Calculated properties

DFT-r2SCAN gives Li4Mn3HfS8 (space group R-3m) a Mn 3d electron count per atom (filled states) of 5.2, a centre of gravity of the occupied Mn 3d states with respect to the Fermi energy of -3.39 eV, a Hf 5d electron count per atom (filled states) of 2.6, a S 3p electron count per atom (filled states) of 5.0 and a centre of gravity of the occupied S 3p states with respect to the Fermi energy of -3.30 eV.

DFT-HSE06 predicts that ScNb6Cl18 (space group R-3) has a computed direct gap Eg^dir of 1.38 eV.

r²SCAN+rVV10 gives Ca4Bi2Te (space group I-42d) a mean atomic volume of 31.1 Å3/atom.

DFT-r2SCAN gives SrRh2Zn2B (space group P4/mmm) an absorption cross section per unit volume of a small sphere in water from 400 to 700 nm of 18 μm²/μm³ and an absorption cross section per unit volume of a small sphere in water from 700 to 1350 nm of 6.5 μm²/μm³.

r²SCAN+rVV10 gives KTlPaI6 (space group P-31c) an energy above the convex hull of 54 meV atom⁻¹, an E_coh per atom of 3.25 eV/atom, a volumetric mass density of 4.82 g/cm3 and a formation energy per atom including spin-orbit coupling of -1.127 eV/atom.

DFT-r2SCAN predicts that MnCu3Au2 (space group Fddd) has an average Bader volume of Mn of 10.8 Å³, an average Bader volume of Cu of 12.0 Å³ and an average Bader volume of Au of 19.1 Å³.

r²SCAN+U predicts that BaMn3Ti18O38 (space group P-1) has an onset of opposite-spin states below the top of the valence band of 1.95 eV and a width of the fully spin-polarized energy window above the CBM of 0.11 eV.

DFT-r2SCAN predicts that Sc5Mg2Ag2Zn (space group P4/mbm) has a plasma frequency ωp of 2.68 eV, a Fermi velocity vF (rms) of 2.81 ×10⁵ m/s, a ρλ of 21.5 ×10⁻¹⁶ Ω m², a minimum plasma frequency of 2.30 eV, a highest plasma frequency ωp in any direction of 3.30 eV and a resistivity–mean free path product along the best axis of 16.0 ×10⁻¹⁶ Ω m².

DFT-r2SCAN predicts that LaCu3In2 (space group Cmmm) has a resistivity × MFP, worst axis of 16.8 ×10⁻¹⁶ Ω m².

r²SCAN shifted to the HSE06 gap predicts that Cu2InBSe4 (space group I-4) has a computed onset–gap separation (E_onset − E_gap) of 0.03 eV, a direct absorption edge (α = 10 μm⁻¹) of 2.64 eV, a coefficient of direct absorption for 589 nm light of 4.1 per μm and an ideal solar cell efficiency for a 0.5 μm thick absorber with direct absorption only of 27.0 %.

DFT-r2SCAN gives BaGd2O4 (space group Fd-3m) a band gap pressure coefficient of 18.7 meV/GPa, a computed band-gap deformation potential dE_g/d ln V of -2.01 eV, a fractional change in magnetic moment per fractional change in volume of 0.02 and a K of 107 GPa.

DFT-r2SCAN gives NiPt2Zn8 (space group Immm) a Fermi-level density of states of 0.25 per eV per atom.